Simulation summary

crystal & symmetry & case & method & result \\
\hline
Ni$_{x}$Cu$_{1-x}$Nb$_{2}$O$_{6}$ (x = 0.917) & Pbcn & disordered solid solution & r2SCAN+U & mean magnitude of m$_{s}$(Ni) inside atomic spheres 1.70 Bohr magnetons; mean magnitude of m$_{s}$(Cu) inside atomic spheres 0.72 Bohr magnetons \\
Zr$_{2}$Si$_{0.5}$Co$_{0.5}$ & I4/mcm & disordered solid solution & r2SCAN & mean magnitude of m$_{s}$(Co) inside atomic spheres 1.00 Bohr magnetons \\
BaZr$_{x}$Nb$_{1-x}$O$_{3}$ (x = 0.5) & Pm$\bar{3}$m & disordered solid solution & r2SCAN & mean magnitude of m$_{s}$(Nb) inside atomic spheres 0.17 Bohr magnetons \\
CaV$_{x}$Rh$_{1-x}$O$_{3}$ (x = 0.5) & Pnma & disordered solid solution & r2SCAN+U & mean magnitude of m$_{s}$(Rh) inside atomic spheres 0.07 Bohr magnetons; mean magnitude of m$_{s}$(V) inside atomic spheres 0.11 Bohr magnetons \\
YTi$_{x}$V$_{1-x}$O$_{3}$ (x = 0.25) & Pnma & disordered solid solution & r2SCAN+U & mean magnitude of m$_{s}$(Ti) inside atomic spheres 0.11 Bohr magnetons; mean magnitude of m$_{s}$(V) inside atomic spheres 1.70 Bohr magnetons \\
Mn$_{x}$Zn$_{1-x}$Ni (x = 0.5) & Pm$\bar{3}$m & disordered solid solution & r2SCAN & mean magnitude of m$_{s}$(Mn) inside atomic spheres 3.67 Bohr magnetons; mean magnitude of m$_{s}$(Ni) inside atomic spheres 0.71 Bohr magnetons \\